Sr2CuO2Br2 [I4/mmm]
functional: DFT-LDA
magnetic moment: 0.00 Bohr magnetons per atom

orthorhombic Co₂Si
functional: DFT (PBE)
magnetic moment: 0.20 Bohr magnetons per atom